First-principles data

* N(Ga)2(Al) dangling-bond defect near the interfaces of Si$_3$N$_4$ with the polar faces of Al$_{0.25}$Ga$_{0.75}$N, 0.9 Å into the Al0.25Ga0.75N from interface 2, the N face, (000-1), of Al0.25Ga0.75N against Si3N4, total charge 0, reaction: N• + H2 → N-H + H: RPBE (remark: one path at one site in one model; not checked against measurements) reaction energy from isolated reactants to isolated products 0.00 eV
* near-interface Si dangling bond with three Si back-bonds at Al$_2$O$_3$/Si(001), 0.5 Å into the Si from interface 2, the lower (001) face of Si against Al2O3, total charge 0, reaction: Si• + HF → Si-F + H: r²SCAN (remark: one path at one site in one model; an end point may not be fully relaxed; not checked against measurements) reaction energy from isolated reactants to isolated products 0.10 eV
* unsaturated Si bond on an Si atom bonded to one Ge, one O and one Si near the interface of HfO$_2$/SiO$_2$ on Si$_{0.75}$Ge$_{0.25}$(001) with the in-plane lattice constant of Si, 0.6 Å into the Si0.75Ge0.25 from interface 1, the upper (001) face of Si0.75Ge0.25 against SiO2, total charge 0, reaction: Si• + H2 → Si-H + H: r2SCAN+rVV10 (remark: one path at one site in one model; the same calculation in HSE06 missed its lab check) reaction energy from isolated reactants to isolated products 1.10 eV
* a Si dangling bond (backed by three C) near the interface of SiO2 on the polar faces of 4H-SiC, 0.8 Å into the 4H-SiC from interface 1, the Si face, (0001), of 4H-SiC against SiO2, total charge 0, reaction: Si• + HF → Si-F + H: HSE (remark: one path at one site in one model; not checked against measurements) reaction energy from isolated reactants to isolated products 0.09 eV
* N dangling bond (backed by three Ga) near the interface of Al$_2$O$_3$ on GaN(0001), 1.1 Å into the GaN from interface 2, the N face, (000-1), of GaN against Al2O3, total charge 0, reaction: N• + H2 → N-H + H: HSE (remark: one path at one site in one model; not checked against measurements) reaction energy from isolated reactants to isolated products -0.32 eV
* near-interface Si dangling bond with three Si back-bonds at HfSiO$_4$/Si(001), 0.5 Å into the Si from interface 2, the lower (001) face of Si against HfSiO4, total charge 0, reaction: Si• + H2 → Si-H + H: HSE (remark: one path at one site in one model; an end point may not be fully relaxed; this method missed its lab check) reaction energy from isolated reactants to isolated products 1.08 eV